First-principles data

Calculations on Rb$_2$PdF$_3$Cl (space group Amm2) with SevenNet-l3i5 (machine-learned potential) yield a K$_0$ of 13 GPa.
With r2SCAN+SOC, we obtain for HfMnAu4 (space group P4/mmm) (at 16 GPa) a net spin moment of 0.69 Bohr magnetons per atom.
With r2SCAN, we obtain for radium strontium tungsten oxide (Ra$_2$SrWO$_6$) (space group C2/m) a volume per atom of 16.4 Å3/atom.
Calculations on LiSi2P3 (space group Imm2) (+1.5% shear strain between [001] and [100]) with SevenNet-l3i5 (machine-learned potential) (remark: without LO-TO splitting) yield a highest phonon wavenumber at q = 0 (without LO–TO splitting) of 489 1/cm.
Calculations on Pb$_2$HfGeN$_4$ (space group Cm) with PBEsol yield a lowest zone-center optical phonon frequency (negative if imaginary) of 54.58 1/cm.
Calculations on barium hafnium oxide (Ba$_4$Hf$_3$O$_{10}$) (space group I4/mmm) with r2SCAN yield a lowest zone-center optical phonon frequency (negative if imaginary) of 52.04 1/cm, a mean high-frequency relative permittivity of 4.206, a n$_{avg}$ (long-wavelength limit, mean over directions) of 2.051 and an optical birefringence (extraordinary minus ordinary) of 0.009.
Calculations on In$_4$BSb$_5$ (space group Imm2) (under biaxial strain of +0.5% in the (001) plane) with r2SCAN+D4+SOC yield a volume per atom of 31.0 Å3/atom.
With PBEsol, we obtain for barium lanthanum tin oxide (BaLa$_2$SnO$_6$) (space group R3) (remark: without LO-TO splitting) a highest phonon wavenumber at q = 0 (without LO–TO splitting) of 555 1/cm.
Calculations on the V-Ni-Ag compound VNi$_2$Ag (space group P4/mmm) (keeping the VPd$_2$Ag lattice) with HISS yield a theoretical bandgap energy of 0.00 eV.
With HSE06, we obtain for zirconium tungsten nitride (ZrWN) (space group P31m) (remark: doubtful: it includes the strain energy of another functional's geometry) a ΔE$_f$ of -0.78 eV per atom.
With r2SCAN, we obtain for Sr$_2$GeN$_2$F$_2$ (space group P$\bar{3}$m1) a theoretical minimum vertical band gap of 2.199 eV.
With AM05, we obtain for Al$_3$GaC$_2$O$_2$ (space group Fmm2) (-1.6% [010] uniaxial strain) a theoretical minimum vertical band gap of 1.166 eV.